First-principles data

| compound | symmetry | case | method | remark | surface energy σ [J m⁻²] |
|---|---|---|---|---|---|
| Hf4BiAsP2(11-20) surface | P-6m2 | film 9.3 angstroms in thickness | SG4 | doubtful: it includes the strain energy of another functional's geometry | 1.85 |
| Zr2O(11-20) surface | P-3m1 | film 4.9 angstroms in thickness | DFT-HSE06 | doubtful: it includes the strain energy of another functional's geometry | 1.85 |
| Sc5Fe(100) surface | C2/m | film 5.1 angstroms in thickness | DFT-r2SCAN | - | 1.14 |
| HfTi2Ga2(100) surface | P4/mbm | film 7.2 angstroms in thickness | r2SCAN+SOC | - | 2.20 |
| Ta2SnSe4 | Imm2 | (100) surface, 5.1 Å film | SevenNet-l3i5 (machine-learned potential) | - | 0.61 |
| Mg3Y2Cu | P63/mmc | (10-10) surface, 5.1 Å film | r2SCAN+SOC | doubtful: it includes the strain energy of another functional's geometry | 0.98 |
| RaCa2As2 | P-3m1 | (11-20) surface, 9.7 Å film | SCAN | doubtful: it includes the strain energy of another functional's geometry | 0.72 |
| ordered In0.25Al0.75P0.75As0.25(010) surface | Cm | film 4.0 angstroms in thickness | r2SCAN+D3(BJ)-ATM | - | 0.83 |
| Sc2Ni2Zn(010) surface | Immm | film 7.7 angstroms in thickness | SevenNet-l3i5 (machine-learned potential) | - | 1.40 |
| CaScTiPt2(100) surface | I-4m2 | film 13.1 angstroms in thickness | rev-vdW-DF2 | - | 1.50 |
| BaMgAuGa2(010) surface | Imm2 | film 11.4 angstroms in thickness | MS-PBEl | doubtful: it includes the strain energy of another functional's geometry | 0.77 |
| ordered Sn0.5Si2Ge1.5C(100) surface | Imm2 | film 7.0 angstroms in thickness | DFT-HSE06 | doubtful: it includes the strain energy of another functional's geometry | 0.93 |